Computed values

We ran PBEsol ΔSCF on HSE06+D3(BJ) geometries on an added F atom (bonded to 2 W at 2.09 to 2.14 Å with an angle of 96°; 2.0 Å into the monolayer WSe2 from the interface) at a Se vacancy with added 2 F (charge -2; 1.2 Å into the monolayer WSe2 from the interface) in a stack of single-layer WSe2 with an amorphous HfO2 overlayer (remark: atoms' shifts narrowly missed their lab check; one small model of the interface) and found that its F 1s core binding energy relative to EV of monolayer WSe2, with one-line calibration to experiment is 683.60 eV.
We ran DD-PBE0 on HSE06 geometries on W_Hf–Sr_Hf in monoclinic HfO2 (charge -2, spin 1, about C1 symmetry, nucleus: O with 2 Hf at 2.04 to 2.09 Å and 1 W at 2.08 Å, 2.08 Å from the atom with the most spin) and found that its ¹⁷O A_iso is 2.56 MHz, its anisotropic ¹⁷O hyperfine coupling constant b (A∥ = a + 2b) is -2.46 MHz, its nuclear quadrupole coupling constant of ¹⁷O is -2.96 MHz and its atomic spin population (Voronoi partitioning) is 0.077 electrons.
When a three-step thermal ALD process for MoSi2 with a Mo(PF3)6 dose, a Si2Cl6 dose and a H2 dose, in that order, on Mo/Si-terminated tetragonal MoSi2(110) (doses: 10 Pa for 2 s then 100 Pa for 10 s then 100 Pa for 10 s, with 5 s purges) is calculated with a mean-field microkinetic model on rev-vdW-DF2 (worse than guessing on published processes) (remark: this model missed its lab check; some by-products' volatility is assumed; no growth of MoSi2; that may be false, as this functional puts deposition too far uphill), the net Mo atom uptake per ALD cycle at 100 °C is 0.00 atoms/nm², the net Si atom uptake per ALD cycle at 100 °C is 0.00 atoms/nm², the net Mo atom uptake per ALD cycle at 200 °C is 0.00 atoms/nm², the net Si atom uptake per ALD cycle at 200 °C is 0.00 atoms/nm², the net Mo atom uptake per ALD cycle at 300 °C is 0.00 atoms/nm² and the net Si atom uptake per ALD cycle at 300 °C is 0.00 atoms/nm².
We ran PBEsol + Kubo-Greenwood on randomly placed Ge atoms on Al sites in RuAl (Pm-3m) (11.8 per 100 lattice sites, or 24% of the Al sites, atoms at rest, averaged over directions) and found that its residual resistivity ρ0 is 4.0 μΩ cm and its residual electrical resistivity normalized by defect concentration is 0.34 μΩ cm per % of sites.
We ran r²SCAN on DB_As (back bonds to 2 Ga + 1 Al) near the Al2O3/GaAs interface on the As-terminated (001) face of GaAs (1.0 Å into the GaAs from interface 2, the lower As-terminated (001) face of GaAs against Al2O3, total charge +1, reaction: among the atoms of As-H, a step that breaks As-H and forms As-H and As-As) (remark: one path at one site in one model; a more direct path may be much lower; not checked against measurements) and found that its TS energy w.r.t. neutral passivated site + h⁺ at E_VBM(GaAs) is 1.17 eV.
When gaseous Mg(iPr)2⁻ (doublet, anion of: diisopropylmagnesium) is calculated with ωB97X-D3(BJ), the vibrational zero-point energy is 4.962 eV.
We ran PBEsol ΔSCF on r²SCAN+rVV10 geometries on a C atom (in C8H23HfN4; bonded to 3 H and N; one of 7 alike) of reacted Hf(NMe2)4 (split into C8H23HfN4 (on W) and H (on W)) on pristine W(110) (surface coverage 0.88 nm⁻²) (remark: not checked against measurements; other products may be lower) and found that its core-level C 1s binding-energy shift (relative to C bonded to 3 H and N in gaseous Hf(NMe2)4, a mean over 8 such atoms, after adding the adsorbate-free surface's work function) is -0.49 eV.
When the reaction cyclo[C(O)CCHCHCHCH]* → cyclo[CCCHCHCHCH]* + O* on Ir(100) is calculated with rev-vdW-DF2 (remark: not checked against measurements), the reaction energy with each species adsorbed separately is -0.44 eV.
We ran G0W0@ωB97X-D3(BJ)//ωB97X-D3(BJ) on gaseous NbOF2 (name: difluorooxoniobium) (remark: not checked against measurements) and found that its electron binding energy of occupied level 1, numbered downward from the highest with degenerate levels taken together is 9.1 eV, its electron binding energy of occupied level 2, numbered downward from the highest with degenerate levels taken together is 12.8 eV, its electron binding energy of occupied level 3, numbered downward from the highest with degenerate levels taken together is 13.1 eV, its electron binding energy of occupied level 4, numbered downward from the highest with degenerate levels taken together is 13.3 eV, its electron binding energy of occupied level 5, numbered downward from the highest with degenerate levels taken together is 15.3 eV and its electron binding energy of occupied level 6, numbered downward from the highest with degenerate levels taken together is 15.7 eV.
When the aqueous cleavage of the Si-O bond of Si(OH)2-O in the ring Si(OH)2O(SiH2O)3 (a cluster model of SiO2) by F⁻ with NH4⁺ (with 3 extra water molecules treated explicitly, 1 mol L⁻¹ preassembled etchant, via an associative pathway) is calculated with LC-ωPBE-D3(BJ)/SMD//B3LYP-D4 (remark: this method missed its lab check), the ΔG(separated reactants → reactant complex) at 25 °C is 14.4 kJ/mol, the Gibbs free energy of the first transition state (Si-F bond formation) relative to the separated reactants at 25 °C is 39.8 kJ/mol, the Gibbs free energy of the intermediate (adduct) relative to the separated reactants at 25 °C is 25.0 kJ/mol, the Gibbs energy at 25 °C of the second transition state, where the silicon–oxygen bond breaks, referenced to infinitely separated reactants is 66.6 kJ/mol and the G(product complex) − G(separated reactants) at 25 °C is 31.9 kJ/mol.
When a C atom (bonded to 3 H and C; one of 3 alike) of intact adsorbed (3-aminopropyl)triethoxysilane on (2×2)-O/Ru(0001) (0.25 ML, hcp hollow) (surface coverage 0.57 nm⁻²) is calculated with r²SCAN ΔSCF on r²SCAN+rVV10 geometries (remark: not checked against measurements; the hole is probably overscreened in this small cell; a charge-transfer final state, so the main line may lie higher), the core-level C 1s binding-energy shift (relative to C bonded to 3 H and C in gaseous APTES, after adding the adsorbate-free surface's work function) is 0.97 eV and the final-state (screening) part of the C 1s shift (relative to C bonded to 3 H and C in gaseous APTES, after adding the adsorbate-free surface's work function) is -0.78 eV.
When AlCl3(ads) → AlCl2(ads) + Cl(ads) on the Ni(111) surface is calculated with harmonic transition-state theory on RPBE//rev-vdW-DF2 (remark: it probably has a faster way to split; DFT didn't follow the whole path), the base-10 logarithm of the forward reaction rate constant in s⁻¹ at 200 °C is 11.8, the base-10 logarithm of the forward reaction rate constant in s⁻¹ at 300 °C is 11.9, the base-10 logarithm of the forward reaction rate constant in s⁻¹ at 400 °C is 11.9, the log10 of the reverse rate constant in s⁻¹ at 300 °C, per site at unit coverages is 10.4 and the log10 of the reactive sticking coefficient at 300 °C is 0.0.
We ran GGA-PBEsol on the band of the Si-O stretch of OH bonded to Si (one mode per cell) at the reacting site after the step O-H* + HfCl4 → O-HfCl3* + HCl on SiO2(101) (α-cristobalite) terminated by 2.4 OH and 2.4 trimethylsilyloxy groups per nm² (lateral cell size 1.6 nm²) (remark: not checked against measurements; one of several forms of this termination; the product may have lower forms) and found that its IR band intensity per simulation cell (electric field along the surface normal) is 13 km/mol.
When the reaction Br(surface) + HF(g) → F(surface) + HBr(g) on Si(100)-(2×1):Br (one Br on each dimer atom) with 5.1 Br per nm² replaced by F (lateral cell area of 1.18 nm²) is calculated with (RPA+rSE)@PBEsol//r²SCAN+rVV10 (remark: r2SCAN+rVV10 missed its lab check on metals), the mean energy of reaction for building up this coverage from zero is -0.19 eV.
We ran binary-encounter-Bethe (BEB) theory on G0W0 levels//ωB97X-D3(BJ) on gaseous GaCl(OH2) (name: aquachlorogallium) (remark: not checked against measurements) and found that its electron energy E_max at peak ionization cross section is 72 eV.
When an ordered monolayer of C6H6O (R-OH → RO* + H*, R = phenyl, H* on a surface anion) on clean AlN(10-10) surface (4.32 molecules per square nanometre, with 2 in the computational cell) is calculated with rev-vdW-DF2 (remark: this kind of calculation missed its lab check; such tilts were far too large), the average tail tilt angle from the surface normal is 38 °.
When AlN with dual cation substitution by Zn (16.7%) and Si (16.7%) in the layered-hexagonal (h-BN-type) phase, layers held planar (on a wurtzite-phase (0001) template at +1% epitaxial strain, single quasirandom Al32Zn8Si8N48 supercell) is calculated with r²SCAN (remark: not checked against measurements), the lattice constant a is 3.134 angstrom and the c lattice parameter is 4.520 angstrom.
We ran r²SCAN + one-dimensional multiphonon theory with HSE06 coupling on V_O–N_O in β-Ga2O3 (C2/m) (at O sites with 3 Ga neighbors (average 1.91 Å) and 4 Ga neighbors (average 2.01 Å), spin moment 1 μB in the 0 charge state and 0 μB in the -1 charge state, with the -1 charge state in a metastable structure) (remark: one charge is never the lowest (negative U); such values missed their lab check badly, and real capture can be far faster) and found that its direct MPE electron capture cross section at 300 K (initial charge 0) is 5e-14 cm².
We ran r²SCAN ΔSCF on C_B–Be_B in BN (F-43m) (charge 0, atom: Be with 4 N at 1.64 to 1.68 Å, part of the defect) (remark: such values missed their lab check, which had only other elements) and found that its ΔEB(Be 1s) relative to Be_B (q = -1) is 0.80 eV.
We ran r²SCAN+rVV10 on the band of the rock of CH3 bonded to In (the 2nd highest in wavenumber of 3 such; one mode per cell) at the reacting site after the step InMe3 → InMe2* + Me* on bare Rh(111) surface (lateral cell size 1.0 nm²) (remark: not checked against measurements; the product may have lower forms) and found that its IR band intensity per simulation cell (electric field along the surface normal) is 0.0 km/mol.
When the recoil ejection of MoH2 from the surface of initially bare Mo(110), then modified (added H: 28.6 per nm²) (kick along the outward normal to the group MoH2 as a whole, which has 6 Mo-Mo and 5 Mo-H bonds to the surface and whose Mo lies 1.59 Å below the highest atom, 0.84 nm² cell at 0 K, one trajectory after a recoil of 6.639 eV, the departing fragment being the kicked atoms with any ligands that hung on them, less any that have broken away) is calculated with r²SCAN molecular dynamics, the elevation gain of the departing fragment at 193.99 fs is 3.51 angstrom.
We ran RPBE on Ru substituting for Cu at the Σ5 (210)[001] symmetric tilt grain boundary in fcc Cu (one Ru atom per 0.14 nm² of boundary, pulled along its normal at 0 K with the lateral lattice held, 30-site bicrystal 3.6 Å across at its narrowest with boundaries 12 Å apart) (remark: not checked against measurements) and found that its relative change in ideal tensile strength σ_max from the clean-boundary value is 14.9 %.
We ran GGA-PBEsol on polar o-HfO2 with 6.25% of the cations replaced by Sn (film orientation (111), biaxial strain -2%, one Hf30Sn2O64 SQS, switching path: uniform, via Pbcm, oxygen through the cation planes) (remark: the same calculation in r2SCAN+rVV10 missed its lab check; real films switch at far lower fields) and found that its ideal coercive field from the steepest point of the switching energy profile, forward is 19.7 MV/cm and its backward-switching intrinsic Ec, from the steepest gradient of the energy–polarization path is 18.4 MV/cm.
We ran DD-r²SCAN on Se_O in bixbyite In2O3 (total magnetic moment 0 μB for q = +2 and 1 μB for q = +1) (remark: one charge is never the lowest (negative U); the host also self-traps holes; such barriers missed their lab check, and real ones can be far lower) and found that its hole capture barrier Eb (classical, CCD, initial charge state q = +1) is 0.05 eV.
When Sb_i diffusion in GaAs (path: the lowest for long-range travel, charge +1) is calculated with r²SCAN (remark: a rival form or path lies close; this method missed its lab check), the migration energy Em at ΔV/V0 = -1.5% (hydrostatic) is 0.885 eV, the migration energy Em at ΔV/V0 = +1.5% (hydrostatic) is 0.928 eV, the migration energy at -2% biaxial strain in the (001) plane for the most favorable orientation is 1.117 eV, the migration energy at +2% biaxial strain in the (001) plane for the most favorable orientation is 0.940 eV, the diffusion barrier for the most favourable orientation under uniaxial [110] loading, strain -1% is 0.906 eV and the diffusion barrier for the most favourable orientation under uniaxial [110] loading, strain +1% is 0.940 eV.
We ran r²SCAN on a Ga atom (bonded to 4 O; 2.92 Å from the defect) at interstitial H (charge -1; as a hydroxyl; nearest metals Zn at 2.5 Å, Zn at 2.6 Å, In at 2.8 Å, Ga at 2.9 Å and Zn at 3.1 Å) in low-density a-InGaZnO4 model with ρ = 5.24 g·cm⁻³ (remark: not checked against measurements; a learned potential made the glass; the structure isn't a minimum in HSE06; metals trap two of the electrons, and in HSE06 such forms are almost never as stable as charge +1; without the cell's charged background, about 0.2 eV higher per unit of positive charge; with the core hole its sign may differ) and found that its initial-state gallium 1s core-electron binding energy minus its mean value in the film without defects is 0.27 eV and its initial-state Ga 1s core-level shift (CLS) from the same atom's binding energy in the pristine structure is 0.08 eV.
We ran RPBE on r²SCAN geometries on vacancy-mediated migration of K in Ag (Fm-3m) (on the Ag sublattice, in a pair with one Ag vacancy) (remark: not checked against measurements) and found that its 3D migration barrier is 0.57 eV, its E_saddle,max (solute hops) − E_min (solute–vacancy pair) is 0.02 eV and its Eb(solute–vacancy), with Eb > 0 for attraction is 0.41 eV.
When the reaction [CH3][N]1[SiH]2[N]([CH3])[C]12[CH3]* → cyclo[C(CH3)N(CH3)SiHN(CH3)]* on Co(0001) is calculated with RPBE//rev-vdW-DF2 (remark: not checked against measurements), the reaction energy with each species adsorbed separately is 1.20 eV.
When the ligand transfer F* + TiCl4 → Cl* + TiFCl3, which hands Cl to a top In atom (originally bonded to 6 F; already with 2 Cl in place of as many F) on InF3(01-12) surface (lateral cell area of 1.17 nm²) is calculated with rev-vdW-DF2//r²SCAN+rVV10 (remark: not checked against measurements), the adsorption energy before reaction (negative if bound) is -1.51 eV.
We ran HISS on a Ga dangling bond (two Sb and one O neighbours) near the interface of Al2O3 on Ga-terminated GaSb(001) (0.2 Å into the GaSb from interface 1, the upper cation-terminated (001) face of GaSb against Al2O3, total charge 0, reaction: Ga• + HF → Ga-F + H) (remark: one path at one site in one model; the released atom ends up bonded, not free; an end point may not be fully relaxed; more than one step, with one saddle converged; not checked against measurements) and found that its energy at the top of the minimum-energy path relative to the unreacted neutral dangling bond and isolated HF is 0.64 eV.
When an O vacancy with 2 La in place of 2 Hf beside it near the interface of monoclinic HfO2(001) on amorphous SiO2 (0.7 Å into the monoclinic HfO2 from interface 1) is calculated with HSE (remark: one site in one model; a metastable level; involves a charge at which the stack's own anions bond to each other; this method missed its lab check), the thermodynamic transition level ε(+2/+1) referenced to the valence band maximum of monoclinic HfO2 is 0.81 eV.
When W_C in cubic diamond (C) (total magnetic moment 1 μB for q = +1 and 2 μB for q = 0) is calculated with r²SCAN (remark: such energies were too low in their lab check), the Eem^vert (e⁻ capture, initial q = +1) is 3.54 eV, the vertical electron photoionization energy of the defect in charge state 0 is 3.68 eV, the vertical emission energy for radiative hole capture at charge state 0 is 0.68 eV and the vertical photoionization energy for hole emission from charge state +1 is 0.82 eV.